Calculated properties

Task: estimate the r²SCAN result for triclinic ordered ZnGe0.5Si0.5Sb1.5As0.5 in P1.
Answer: formation energy -0.08 eV/atom